DFT-r2SCAN predicts that TiTaN2 [I41/amd] has a mean Bader charge of Ti of 1.72 e, a mean Bader charge of Ta of 2.00 e and a mean Bader charge of N of -1.86 e. r2SCAN+rVV10 gives zinc blende ZnO doped with Ti on 4.17% of cation sites, charge-compensated by cation vacancies on 4.17% of cation sites (stress-free, one quasi-random Zn44Ti2O48 cell) a mean Bader charge of Ti of 2.20 e, a mean Bader charge of Zn of 1.28 e and a mean Bader charge of O of -1.27 e.